Calculated properties

Calculations on TaNb2MoS8 (Pmm2) (at 1.5 GPa) with LDA+SOC yield a near-Fermi-level density of states (DOS, window half-width ≈ 0.4 eV) of 0.580 states/eV per atom. Calculations on Pt5SSe8Te (P3m1) ((0001) plane strained biaxially by +2.25%) with vdW-DF2 yield a near-Fermi-level density of states (DOS, window half-width ≈ 0.4 eV) of 0.290 states/eV per atom. Calculations on intermetallic Ir2Ga5 (C2/c) (ε_[010] = -3%, uniaxial) with HSE03 yield a near-Fermi-level density of states (DOS, window half-width ≈ 0.4 eV) of 0.147 states/eV per atom, an elastic strain energy of 9.200 meV per atom and an axial stress under uniaxial loading (tensile positive) of -6.102 GPa. With HSE12s, we obtain for intermetallic Zr4MoGa3 (I4/mcm) (under an applied pressure of 4 GPa) a near-Fermi-level density of states (DOS, window half-width ≈ 0.4 eV) of 0.748 states/eV per atom. Calculations on intermetallic TiV3Mn4 (C2/m) with MS-B86bl yield a near-Fermi-level density of states (DOS, window half-width ≈ 0.4 eV) of 0.484 states/eV per atom, an electron spin polarization in an energy window around EF of -25.00 % and a highest spin moment of any atom of 0.400 Bohr magnetons. With GGA-PBEsol, we obtain for intermetallic Nb15V (Cmmm) ([001]–[100] shear strain: +6.75%) a near-Fermi-level density of states (DOS, window half-width ≈ 0.4 eV) of 1.348 states/eV per atom and a τ of 1.443 GPa. With LAK, we obtain for Y6OsO12 (R-3) a near-Fermi-level density of states (DOS, window half-width ≈ 0.4 eV) of 0.195 states/eV per atom, an electron spin polarization in an energy window around EF of 99.38 % and a highest spin moment of any atom of 1.682 Bohr magnetons. With HSE, we obtain for WSn3S2Se6 (P3m1) a near-Fermi-level density of states (DOS, window half-width ≈ 0.4 eV) of 0.116 states/eV per atom. Calculations on MoCu (Pnma) with vdW-DF3-opt1 yield a near-Fermi-level density of states (DOS, window half-width ≈ 0.4 eV) of 0.683 states/eV per atom and an energy relative to the Pmma phase of 11.16 meV per atom. With HSE, we obtain for scandium iron zinc germanide (Sc2FeZn4Ge2) (I4/mmm) (collinear AFM, moments changing sign from one (001) plane to the next) a near-Fermi-level density of states (DOS, window half-width ≈ 0.4 eV) of 0.289 states/eV per atom and a highest spin moment of any atom of 2.794 Bohr magnetons. Calculations on manganese palladium bismuth antimonide (Mn2Pd12BiSb) (I4/mmm) (ISPIN = 1) with MS0 yield a near-Fermi-level density of states (DOS, window half-width ≈ 0.4 eV) of 1.003 states/eV per atom. Calculations on calcium manganese nitride (CaMn2N3) (Cmcm) with TM yield a near-Fermi-level density of states (DOS, window half-width ≈ 0.4 eV) of 0.590 states/eV per atom. With BEEF-vdW, we obtain for ReWCr10 (P-1) (+3% biaxial strain in the (001) plane) a near-Fermi-level density of states (DOS, window half-width ≈ 0.4 eV) of 0.967 states/eV per atom. With GGA-PBEsol, we obtain for lithium zirconium carbide (LiZr3C2) (P63/mmc) (in the MgZr3C2 lattice) a near-Fermi-level density of states (DOS, window half-width ≈ 0.4 eV) of 0.583 states/eV per atom. With GGA-PBEsol, we obtain for intermetallic Fe3Ir8 (C2/m) ([001]–[010] shear strain: +3.38%) a near-Fermi-level density of states (DOS, window half-width ≈ 0.4 eV) of 1.055 states/eV per atom, an electron spin polarization in an energy window around EF of 0.98 %, a highest spin moment of any atom of 2.356 Bohr magnetons, an elastic strain energy of 10.37 meV per atom and a τ of 7.458 GPa. Calculations on zinc diarsenide (ZnAs2) (Pa-3) with r2SCAN+D4 yield a near-Fermi-level density of states (DOS, window half-width ≈ 0.4 eV) of 0.507 states/eV per atom. With DFT-LDA, we obtain for titanium vanadium carbide (Ti3VC3) (Cmcm) a near-Fermi-level density of states (DOS, window half-width ≈ 0.4 eV) of 0.466 states/eV per atom. With vdW-DF2, we obtain for B5Al3PSb7 (Pmm2) (-2.4% [100] uniaxial strain, lateral dimensions fixed) a near-Fermi-level density of states (DOS, window half-width ≈ 0.4 eV) of 0.087 states/eV per atom. Calculations on tantalum tungsten selenide (TaW3Se8) (P-6m2) (+2% [11-20] uniaxial strain, lateral dimensions fixed) with DFT-LDA yield a near-Fermi-level density of states (DOS, window half-width ≈ 0.4 eV) of 0.201 states/eV per atom. With DFT-LDA, we obtain for PtTa2O6 (P42/mnm) (remark: doubtful: a missing or small moment may come from starting with too little spin, or none) a near-Fermi-level density of states (DOS, window half-width ≈ 0.4 eV) of 0.431 states/eV per atom. With HSE06+D3(BJ), we obtain for NbZr3Se6Te2 (P3m1) (on the lattice of NbMo3Se6Te2) a near-Fermi-level density of states (DOS, window half-width ≈ 0.4 eV) of 0.518 states/eV per atom. With DFT-LDA, we obtain for iron(III) antimonate (FeSbO4) (I41md) (ISPIN = 1) a near-Fermi-level density of states (DOS, window half-width ≈ 0.4 eV) of 0.605 states/eV per atom. Calculations on WReS2Te2 (Cm) (at 4 GPa) with HISS (remark: doubtful: the result may owe much to the strain of another method's geometry) yield a near-Fermi-level density of states (DOS, window half-width ≈ 0.4 eV) of 0.107 states/eV per atom. Calculations on NbMo3SSe7 (P3m1) ((0001) plane strained biaxially by +0.8%) with r2SCAN+rVV10 yield a near-Fermi-level density of states (DOS, window half-width ≈ 0.4 eV) of 0.217 states/eV per atom, an elastic strain energy of 1.827 meV per atom and a direction-averaged in-plane stress σip (positive for tension) of 1.754 GPa. Calculations on intermetallic CoAuPd4Sn6 (P-3m1) with DFT-LDA yield a near-Fermi-level density of states (DOS, window half-width ≈ 0.4 eV) of 0.493 states/eV per atom. Calculations on AgFe2SbTe4 (Aem2) ((001) plane strained biaxially by +2.4%) with r²SCAN (remark: doubtful: it relaxed to a cell whose proportions differ from the given one's by over 8%) yield a near-Fermi-level density of states (DOS, window half-width ≈ 0.4 eV) of 0.414 states/eV per atom, an electron spin polarization in an energy window around EF of -3.00 %, a highest spin moment of any atom of 3.301 Bohr magnetons, an elastic strain energy of 3.339 meV per atom and a direction-averaged in-plane stress σip (positive for tension) of 0.642 GPa. Calculations on intermetallic Sc4TiMnCo6 (P-3m1) with GGA-PBEsol yield a near-Fermi-level density of states (DOS, window half-width ≈ 0.4 eV) of 0.995 states/eV per atom, an electron spin polarization in an energy window around EF of 2.65 % and a highest spin moment of any atom of 1.153 Bohr magnetons. Calculations on intermetallic SrCaPt6Ga4 (P6/mmm) with WC (remark: doubtful) yield a near-Fermi-level density of states (DOS, window half-width ≈ 0.4 eV) of 0.241 states/eV per atom. With HSE, we obtain for NiPdIn2 (Pmm2) a near-Fermi-level density of states (DOS, window half-width ≈ 0.4 eV) of 0.287 states/eV per atom. Calculations on Cr4AgZnO8 (F-43m) with HSE yield a near-Fermi-level density of states (DOS, window half-width ≈ 0.4 eV) of 0.236 states/eV per atom and an electron spin polarization in an energy window around EF of 99.69 %. With LAK, we obtain for NbSe2 (P63/mmc) (-3% biaxial strain in the (0001) plane) a near-Fermi-level density of states (DOS, window half-width ≈ 0.4 eV) of 0.559 states/eV per atom. Calculations on PtAsS (P213) (in the PtSbS lattice) with r²SCAN yield a near-Fermi-level density of states (DOS, window half-width ≈ 0.4 eV) of 0.474 states/eV per atom.